Calculations on Au2CuGa (P4/mmm) with WC yield a near-Fermi-level density of states (DOS, window half-width ≈ 0.2 eV) of 0.274 states/eV per atom and a mean Fermi velocity ⟨v_F⟩ of 11.13 10⁵ m/s.

Calculations on Al3Co2W3 (P-62m, no. 189) with PBEsol yield a near-Fermi-level density of states (DOS, window half-width ≈ 0.2 eV) of 0.644 states/eV per atom, a G_VRH of 68.54 GPa, a Young's modulus E in the Hill approximation of 185.4 GPa, a c11 of 257.1 GPa, a c12 of 179.8 GPa and a c13 of 156.8 GPa.

With WC, we obtain for Co4Ta5W (P4/mmm, no. 123) a near-Fermi-level density of states (DOS, window half-width ≈ 0.2 eV) of 1.089 states/eV per atom.

Calculations on Nb5Te2 (I4/mmm, no. 139) (+2% biaxial strain in the (001) plane, other dimensions held) with rev-vdW-DF2 yield a near-Fermi-level density of states (DOS, window half-width ≈ 0.2 eV) of 0.883 states/eV per atom and a mean biaxial stress (tension positive) of 4.886 GPa.